Computed values

SOCl2 on the hydroxylated (-111) facet of monoclinic-phase ZrO2 bearing 4.5 bridging OH nm⁻², adsorbed as the whole molecule, 0.75 per square nanometre / r2SCAN+rVV10 (remark: at best metastable, as a reacted form is lower in r2SCAN+rVV10) / shortest bond from adsorbate O to surface Zr: 2.44 Å / O-H(surf)···Cl hydrogen bond length (shortest, H···Cl): 2.52 Å / largest adsorption-induced change in S-Cl bond length: 0.041 Å / largest adsorption-induced change in S-O bond length: 0.024 Å